Calculated properties

Within HISS, oxygen interstitial defect in amorphous In-Ga-Zn oxide of metal composition In:Ga:Zn = 1:2:1 (average over sites) (remark: a learned potential made the glass; not checked against measurements; it may sooner change its charge at some sites; a lower hop is often missed) is found to have a lowest single-hop barrier (charge -2, the spare oxide ion moves on) of 1.01 eV.
interstitial O in amorphous In-Zn oxide (In:Zn = 1:1) (mean over sites) was studied in HISS (remark: a learned potential made the glass; not checked against measurements; it may sooner change its charge at most sites; a lower hop is often missed; the sites that gave a value needn't be typical), where its lowest single-hop barrier (charge -2, the spare oxide ion moves on) equals 0.77 eV.